{"compound": "Sb2SSeTe", "space_group": "P21/m", "system": "(010) surface, 8.1 Å film", "method": "rVV10", "ionisation energy [eV]": 5.0}
{"compound": "ordered Ta0.5Nb0.5S2", "system": "atomically thin sheet", "method": "BLYP", "remark": "doubtful", "D(E) averaged from about 0.4 eV below to about 0.4 eV above E_F [states/eV per atom]": 0.675}
{"compound": "yttrium niobate", "space_group": "No. 13", "system": "neutral vacancy on the O sublattice (3-fold site), 24-atom supercell, referenced to the pure elements", "method": "PBEsol", "energy of formation [eV]": 6.4}
{"compound": "Sc2Ni2Sn intermetallic", "space_group": "No. 127", "system": "(100) facet, 3.5 Å slab", "method": "PET-MAD-S 1.6 (machine-learned potential)", "E_surf [J m⁻²]": 1.7}
{"compound": "(100)-oriented RuCoGeSi surface", "space_group": "No. 4", "system": "9.2 Å slab", "method": "PBEsol", "remark": "doubtful", "work function Φ [eV]": 4.4}
{"compound": "ordered In0.4Ga0.6As", "space_group": "No. 8", "system": "Pb at the In position (site 1 of 2), substitution level 1/6", "method": "r2SCAN+rVV10", "remark": "doubtful", "ΔE_sub [eV]": 1.5}
{"compound": "palladium nickel silicide (PdNiSi2)", "space_group": "No. 31", "method": "PBE", "average volume per atom [A^3/atom]": 14}
{"compound": "(11-20)-oriented ordered PbS0.5Se0.5 surface", "space_group": "No. 166", "system": "4.3 Å slab", "method": "PBE", "electron affinity χ [eV]": 3.1}